4H-SiC, boron dopant on a silicon site neighboring a germanium dopant on a silicon site, 4H polytype, charge 0, spin 1/2, on the hexagonal site of Si and the hexagonal site of Si, about C1 symmetry, nucleus: C with 4 Si at 1.88 to 1.89 Å, 2.96 Å from the atom with the most spin
functional: DD-PBE0 on HSE06 geometries
A_iso(¹³C): 12.0 MHz
dipolar ¹³C hyperfine coupling constant T (A∥ = a_iso + 2T): 4.86 MHz
Voronoi atomic spin population ρ: 0.043 electrons